First-principles data

crystal; space group; case; functional; E_strained − E_unstrained [meV atom⁻¹]; average in-plane normal stress (+ tensile, − compressive) [GPa]
trigonal Mg3SeTe2; No. 156; -0.5% biaxial strain in the (0001) plane; LDA; 0.331; -0.326